DFT results

crystal; system; theory; remark; E_a from the adsorbed reactant [eV]
elementary step RhCl(PF₃)₂* + * → RhCl(PF₃)* + PF₃* on Rh(100); -; RPBE//rev-vdW-DF2; "a bond is so stretched that an adsorbate may be little more than its pieces; it probably has a faster way to split"; 0.07
reaction Ru(dmpd)2* → Ru(dmpd)* + dmpd* on Ru(0001) precovered with 7.5 O per nm²; 1.59 nm² cell, dmpd: 2,4-dimethylpentadienyl; r2SCAN+rVV10//rev-vdW-DF2; "the same calculation in rev-vdW-DF2 missed its lab check on clean surfaces' barriers; the barrier may be far too high, as the path may not begin at the reactant's lowest pose; DFT didn't follow the whole path; the saddle is mainly another motion than the bond's breaking"; 0.68
the reaction SiHF* → SiF* + H* on Ir(100); -; r2SCAN+rVV10//rev-vdW-DF2; "the same calculation in rev-vdW-DF2 missed its lab check; the saddle is mainly another motion than the bond's breaking"; 0.01
SiH3CH3* → SiH2CH3* + H* on the Ni-terminated (100) surface of δ-Ni2Si (b < a < c setting) with 2.9 PF3/nm² preadsorbed; 1.05 nm² cell; r2SCAN+rVV10//rev-vdW-DF2; "the same calculation in rev-vdW-DF2 missed its lab check on clean surfaces' barriers; it may split as it lands; the layer rearranges into a higher form than its reference, and a lower one may exist"; 0.26